Simulation summary

rhombohedral Sn$_{4}$GeSe$_{5}$ (R$\bar{3}$m, rhombohedral)
functional: MACE-MPA-0 (machine-learned potential)
bulk modulus: 50 GPa

TaNb3AsSb3 (Pmm2)
functional: PET-OMat-S (machine-learned potential)
bulk modulus: 136 GPa